Calculations on FePt9Sn2 (space group P4/mmm) with DFT-r2SCAN yield a B_0 of 229 GPa.
Calculations on YHg (space group Pm-3m) with DFT-r2SCAN yield a B_0 of 73 GPa.
With DFT-r2SCAN, we obtain for Sr3ScRhO6 (space group R-3c) a B_0 of 124 GPa.
With DFT-r2SCAN, we obtain for TaNbC (space group Pnma) a B_0 of 255 GPa.
Calculations on HoNiGa2 (space group Cmcm) with DFT-r2SCAN yield a B_0 of 105 GPa.
With DFT-r2SCAN, we obtain for Hf4CoGa3 (space group Pmm2) a B_0 of 133 GPa.
With DFT-r2SCAN, we obtain for Co4RhS8 (space group C2/m) a B_0 of 91 GPa.
Calculations on C11H14N2O2 (space group C2/c) with r2SCAN+rVV10 yield a B_0 of 16 GPa.
With DFT-r2SCAN, we obtain for Au3In2Sn2 (space group C2/m) a B_0 of 63 GPa.
With DFT-r2SCAN, we obtain for Mn(BH4)2 (space group I41/acd) a B_0 of 30 GPa.
Calculations on SrLaMg2 (space group P4/mmm) with DFT-r2SCAN yield a B_0 of 27 GPa.
With DFT-r2SCAN, we obtain for HfTiP2 (space group P63mc) a B_0 of 146 GPa.
With r2SCAN+U, we obtain for ZrWO4 (space group I41/amd) a B_0 of 279 GPa.
With DFT-r2SCAN, we obtain for GdTaO4 (space group Cmc21) a B_0 of 119 GPa.
With DFT-r2SCAN, we obtain for DyZn12 (space group I4/mmm) a B_0 of 96 GPa.
Calculations on Y3Ag (space group P4/mmm) with DFT-r2SCAN yield a B_0 of 49 GPa.